DFT (r2SCAN) run on AgNi2La7 (P4/mbm, #127) finished: Bader volume averaged over La sites = 30.0 Å3, Bader volume averaged over Ni sites = 25.5 Å3, Bader volume averaged over Ag sites = 35.2 Å3
DFT (r2SCAN) run on Ga2Zn2Mg (I4/mmm, #139) finished: Bader volume averaged over Mg sites = 7.5 Å3, Bader volume averaged over Zn sites = 16.4 Å3, Bader volume averaged over Ga sites = 23.4 Å3
DFT (r2SCAN) run on InRh4Mg5 (P4/mmm, #123) finished: Bader volume averaged over Mg sites = 5.5 Å3, Bader volume averaged over Rh sites = 25.9 Å3, Bader volume averaged over In sites = 30.4 Å3
DFT (r2SCAN) run on Ni3Sr2Si2 (Pmma, #51) finished: Bader volume averaged over Sr sites = 20.1 Å3, Bader volume averaged over Ni sites = 15.8 Å3, Bader volume averaged over Si sites = 22.8 Å3
r2SCAN+U run on K2BaNpF8 (I-4m2) finished: Bader volume averaged over K sites = 18.7 Å3, Bader volume averaged over Ba sites = 24.2 Å3, Bader volume averaged over Np sites = 15.8 Å3, Bader volume averaged over F sites = 15.7 Å3
DFT (r2SCAN) run on Fe2Pd5Pt (Pbam) finished: Bader volume averaged over Fe sites = 10.6 Å3, Bader volume averaged over Pd sites = 15.3 Å3, Bader volume averaged over Pt sites = 17.7 Å3
DFT (r2SCAN) run on AuSbSe (Pm, #6) finished: Bader volume averaged over Au sites = 23.8 Å3, Bader volume averaged over Sb sites = 23.5 Å3, Bader volume averaged over Se sites = 24.6 Å3
r2SCAN+U run on double perovskite OsCrSr2O6 (R-3, #148) finished: Bader volume averaged over Sr sites = 15.3 Å3, Bader volume averaged over Cr sites = 7.3 Å3, Bader volume averaged over Os sites = 10.3 Å3, Bader volume averaged over O sites = 11.8 Å3
DFT (r2SCAN) run on VMn3Mg2S8 (C2/m, #12) finished: Bader volume averaged over Mg sites = 6.5 Å3, Bader volume averaged over Mn sites = 10.3 Å3, Bader volume averaged over V sites = 9.7 Å3, Bader volume averaged over S sites = 27.3 Å3
DFT (r2SCAN) run on AuPt3La2As4 (P-4m2, #115) finished: Bader volume averaged over La sites = 21.5 Å3, Bader volume averaged over Pt sites = 21.8 Å3, Bader volume averaged over Au sites = 21.3 Å3, Bader volume averaged over As sites = 18.1 Å3
r2SCAN+rVV10 run on Sn3AgSe6 (R3, #146) finished: Bader volume averaged over Ag sites = 23.2 Å3, Bader volume averaged over Sn sites = 18.6 Å3, Bader volume averaged over Se sites = 29.9 Å3
DFT (r2SCAN) run on AlIn2Pd5 (Pbam, #55) finished: Bader volume averaged over Pd sites = 18.2 Å3, Bader volume averaged over In sites = 14.9 Å3, Bader volume averaged over Al sites = 6.8 Å3